We ran PET-OMat-S (machine-learned potential) on Ta5C2N3 in R-3m and found that its shear modulus (Hill average) is 99.89 GPa, its Young's modulus (Hill average) is 270.4 GPa, its elastic constant C11 is 448.1 GPa, its elastic constant C12 is 211.1 GPa, its elastic constant C13 is 260.0 GPa and its elastic constant C33 is 414.6 GPa.
We ran PBE+D3(BJ) on InS in P-6m2 (at 1.5 GPa) and found that its density is 4.904 g/cm³, its mean distance to the nearest neighbour is 2.514 Å and its shortest distance from In to another atom is 2.513 Å. In the lab, InS (Pnnm) at ambient pressure shows a density of 5.18 g/cm³.
When Ti2HfO6 in C222 is calculated with r2SCAN meta-GGA (remark: doubtful: it includes the strain energy of another functional's geometry), the formation energy is -3.30 eV per atom.
When SnCO4 in I-4 is calculated with MACE-MPA-0+D3(BJ) (machine-learned potential) (remark: without LO-TO splitting), the highest zone-center phonon frequency is 916 cm⁻¹.
We ran GGA-PBEsol on TlInS2-III in P63/mmc (+2% biaxial strain in the (11-20) plane, other dimensions held) and found that its lowest optical phonon at the zone centre (negative if imaginary) is 29.82 cm⁻¹.
When Rb3NaH4 in Pmmm is calculated with DFT-LDA, the mean electron effective mass is 0.42 electron masses.
We ran r2SCAN meta-GGA on alpha-SnCsI3 in Pm-3m (+2% strain along the [001] axis, no transverse cell relaxation) and found that its uniaxial stress, positive in tension is 0.745 GPa.
We ran DFT-LDA on FeMg3Te4 in P-4m2 ((110) biaxial strain, ε = +3.6%) (remark: doubtful) and found that its density of states within about 0.4 eV of the Fermi level is 0.416 states/eV per atom.
When NbSiC2 in P3m1 (+2% biaxial strain in the (0001) plane) is calculated with WC, the density of states within about 0.2 eV of the Fermi level is 0.315 states/eV per atom.
When Ir6LaLuB4 in P6/mmm (uniaxial strain ∥ [0001]: +3%) is calculated with GGA-PBEsol, the density of states within about 0.4 eV of the Fermi level is 0.369 states/eV per atom.
When CuCo5 in P-3m1 is calculated with MACE-MPA-0 (machine-learned potential), the elastic constant C44 is 76.34 GPa.
We ran GGA-PBE on AlGa2N3 in P3m1 (pressure: 6 GPa) and found that its volume is 11.0 Å³ per atom.